Computed values

[r2SCAN] AlGaCaSi (P3m1): average vacancy-set energy = 1.02 eV